Simulation summary

Task: estimate the HSE06 on r²SCAN geometries result for a Zn atom (bonded to 4 O; 2.78 Å from the defect) at an O vacancy (charge +2; the missing O was bonded to 1 In and 3 Zn; nearest metals Zn at 2.1 Å, In at 2.2 Å, Zn at 2.7 Å, Zn at 2.8 Å and Ga at 3.3 Å) in low-density a-InGaZnO4 (ρ = 5.53 g/cm³) (remark: such values missed their lab check; a learned potential made the glass).
Answer: ⁶⁷Zn C_Q 18.0 MHz